When hafnium titanium silicide (HfTi3Si4) (Pm, No. 6) is calculated with LDA, the E_f is -0.87 eV atom⁻¹.
We ran PET-OMat-S (machine-learned potential) on tantalum niobium phosphide (TaNbP2) (P1, No. 1) and found that its E_f is -0.95 eV atom⁻¹.
When PdIrSi (P-62m) is calculated with r²SCAN, the E_f is -0.55 eV atom⁻¹.
When HfMn6Sn6 intermetallic (P6/mmm, No. 191) is calculated with PBEsol, the E_f is -0.12 eV atom⁻¹.
We ran PBE+D3(BJ) on hafnium tin sulfide (HfSnS4) (P3m1, No. 156) and found that its E_f is -1.11 eV atom⁻¹.
We ran PBEsol on AgS2Sb (R3m, No. 160) and found that its E_f is -0.15 eV atom⁻¹. As measured, AgS2Sb (phase not stated) has a formation enthalpy of -103 kJ/mol (298 K, EMF).
We ran PBE on epsilon-Ag2O11V4 and found that its E_f is -1.94 eV atom⁻¹.
When gallium aluminum arsenide (Ga2AlAs3) (P3m1, No. 156) is calculated with PBE+D3, the E_f is -0.40 eV atom⁻¹.
When palladium platinum nickel silicide (PdPt3Ni4Si8) (Pm, No. 6) is calculated with PBEsol, the E_f is -0.64 eV atom⁻¹.
We ran r²SCAN on FNV (Cmmm, No. 65) (remark: not the ground state; doubtful: it includes the strain energy of another functional's geometry) and found that its E_f is -1.70 eV atom⁻¹.
When MnPtNiIn intermetallic (F-43m, No. 216) is calculated with revPBE (remark: doubtful: it includes the strain energy of another functional's geometry), the E_f is -0.24 eV atom⁻¹.
We ran PBE+D3(BJ) on Al2As4Ga3Sb (R3m, No. 160) (remark: doubtful: it includes the strain energy of another functional's geometry) and found that its E_f is -0.27 eV atom⁻¹.
We ran PET-OMat-S (machine-learned potential) on Ga2In2N3Sb (P3m1, No. 156) (remark: doubtful: it includes the strain energy of another functional's geometry) and found that its E_f is -0.08 eV atom⁻¹.
When hafnium tantalum niobium carbide (HfTa2Nb2C5) (R3m, No. 160) is calculated with AM05 (remark: doubtful: it includes the strain energy of another functional's geometry), the E_f is -0.74 eV atom⁻¹.
We ran PBE on aluminum vanadium carbide (AlVC2) (P3m1, No. 156) (remark: doubtful: it includes the strain energy of another functional's geometry) and found that its E_f is 0.15 eV atom⁻¹.
When Fe3Sn intermetallic (P63/mmc, No. 194) is calculated with MACE-MPA-0 (machine-learned potential), the E_f is 0.07 eV atom⁻¹.